Simulation summary

formula; symmetry; functional; remark; result
tetragonal AlTa4Ge; I422; vdW-DF2; -; atomic volume 18 A^3/atom
tetragonal V2YLaO8; I-4m2; DFT (LDA); doubtful; hole effective mass (harmonic mean over directions) 1.437 m0
W5Ti3; Pm; EAM (force field); -; bulk modulus B 206 GPa
Sn5Se6; C2/m; AM05; -; calculated electronic band gap 0.0 eV